DFT results

[transition-state theory on optB88-vdW//r2SCAN+rVV10] bare TiN(100) slab, reaction Ru(cymene)(chd) → Ru(cymene)* + chd* (Ru(cymene)(chd) = (1,3-cyclohexadiene)(p-cymene)ruthenium) at a full inhibitor layer of bis(dimethylamino)dimethylsilane (bound by SiMe2(NMe2)2 → SiC4H12N* + C2H6N*; 1.1 per nm²), 1.78 nm² surface unit cell, gas-phase pressure of 10 Pa (remark: not checked against measurements; a spectator ligand has slipped on or left its metal; an unconfirmed saddle; other bonds change too; with estimated vibrations): log10 of the reverse rate constant in s⁻¹ (250 °C) = -1.2
[transition-state theory on rev-vdW-DF2//r2SCAN+rVV10] amorphous HfO2 with 6.7 OH per nm², HfCl4 adsorbed on a full inhibitor layer of FC6H4NH2 (bound by FC6H4NH2 + OH* → C6H5NF* + H2O; 3.3 per nm²), less one molecule per cell,, 1.19 nm² cell, gas at 10 Pa (remark: not checked against measurements; one patch of a glass that a learned potential made; with estimated vibrations): log10 of the equilibrium fractional coverage by the intact molecule, ignoring reactions (250 °C) = 0.0